Simulation summary

clean (100) surface of silicon with buckled dimers in a p(2×2) arrangement, recoil ejection of Si from the surface, kick 25° from the outward normal at a random open azimuth to the Si atom, which has 3 Si-Si bonds to the surface and is outermost, 1.18 nm² cell at 0 K / r²SCAN / mean length of its Si-Si bonds to the surface (before the kick): 2.37 Å